Q: What does r²SCAN give for niobium(III) fluoride (Pm-3m)?
A: The r.m.s. velocity on the Fermi surface is 3.08 10⁵ m/s.

Task: estimate the Boltzmann equation in r2SCAN result for 2H-Ge0.5Si0.5 (temperature: 300).
Answer: r²SCAN-calculated mean κ_ph at 300 K 111.8 W/m·K, minimum over directions of the lattice thermal conductivity κ_l at 300 K from r2SCAN Boltzmann transport 98.48 W/m·K, lattice thermal conductivity anisotropy ratio κ_max/κ_min at 300 K (BTE, r2SCAN) 1.20, r2SCAN Boltzmann-equation mean phonon linewidth relative to frequency at 300 K 0.15 % and Wigner coherence term as a fraction of the total lattice thermal conductivity at 300 K (r2SCAN, Boltzmann transport) 0.03 %

Task: estimate the rev-vdW-DF2 result for SnOHI (P21/m).
Answer: crystal density 4.83 g cm⁻³

Q: What does r2SCAN, from the optical spectrum give for Mg4TlPb3 (Im-3m)?
A: The conduction-electron plasma energy is 7.64 eV.

Q: What does r2SCAN+rVV10 give for TlSmW2O8 (C2/c)?
A: The E_f is -2.62 eV atom⁻¹.

Task: estimate the HSE06+D3 result for GaPHI (P3m1).
Answer: magnetic moment per atom 0.00 μ_B/atom

Q: What does r2SCAN+rVV10, from the Fermi surface give for Sn2SbSe (R-3m)?
A: The average plasma frequency is 6.30 eV.

Task: estimate the GGA-PBEsol result for PtYSbO6 (P312).
Answer: theoretical E_gap 2.29 eV